DFT results

At the r2SCAN+rVV10 with HSE06 band edges level, cubic BaZrO3(100) covered by B1 NdSb(100) (remark: this method failed a lab check: a barrier's change between two metals on one substrate; 4f levels left out) shows an n-type SBH of 0.72 eV and a p-type SBH of 3.96 eV. According to r2SCAN+rVV10, tetragonal Cu2HgGeS4(001) covered by hexagonal InN(10-10) has an interfacial work of separation of 1.15 J m-2, a minimum interfacial distance of 1.89 Å and a potential step due to the interface dipole of -0.01 eV. At the HSE06+SOC level, a Ge0.125Si0.875/Sn0.0625Si0.9375 heterostructure grown on Si(001) shows a conduction band step from Ge0.125Si0.875 to Sn0.0625Si0.9375 of -0.053 eV, a valence band step from Sn0.0625Si0.9375 to Ge0.125Si0.875 of -0.124 eV, a theoretical Eg(Si0.875Ge0.125) of 1.022 eV and a theoretical Eg(Si0.9375Sn0.0625) of 0.846 eV. At the r2SCAN+rVV10 with HSE06 band edges level, a monoclinic CuNbO3(110)/hexagonal CdS(10-10) junction shows a valence band step from CdS to CuNbO3 of -0.05 eV and a conduction band step from CdS to CuNbO3 of 0.00 eV. At the r2SCAN with HSE06 band edges level, the HfZn2–CdS(000-1) interface (remark: this method failed its lab check) shows an n-type SBH of 0.44 eV and a p-type SBH of 1.72 eV. According to r2SCAN+rVV10 with HSE06 band edges, Ta(110) on a Si3N4(0001) (α-silicon nitride structure) substrate has an n-type SBH of 3.32 eV. According to DFT (r2SCAN), the VPt–InAlP2(110) interface has a specific interface energy γi of 0.88 J m-2. According to DFT (r2SCAN), the Cr3Ge–GaSb(001) interface has a specific interface energy γi of 1.60 J m-2.